formula	symmetry	system	theory	remark	result
trigonal ZnSiN2 (zinc silicon nitride)	P3m1	-	PBEsol	-	theoretical smallest valence-to-conduction band gap at the same k-point 0.718 eV
rhombohedral InSc2Y2N5	R3m	Pb at the In position, substituted fraction x = 1/4	PBEsol	doubtful	substitution energy E_sub 2.0 eV
orthorhombic CdZnBe2Se3Te	Pmm2	-	SevenNet-l3i5 (machine-learned potential)	-	incompressibility 54 GPa
hexagonal MoZrN2(11-20) slab	P-6m2	7.5 Å slab	PBEsol	-	surface formation energy 1.8 J/m²
trigonal Zn2CdMg3O6	P3m1	-	MACE-MPA-0 (machine-learned potential)	-	elastic constant C44 32.97 GPa; polycrystalline Poisson's ratio ν (Hill average) 0.350
tetragonal Al4CuRh(100) slab	I422	12.0 Å slab	LDA	-	DOS within ~0.2 eV of EF 0.447 states/eV per atom
trigonal Zn2SeTe(11-20) slab	P3m1	6.2 Å slab	PBE	-	CBM depth below vacuum 3.4 eV
HfZrO4	Cmmm	-	r²SCAN	-	theoretical maximum gap around the Fermi energy 4.141 eV; theoretical HOMO-LUMO gap 4.141 eV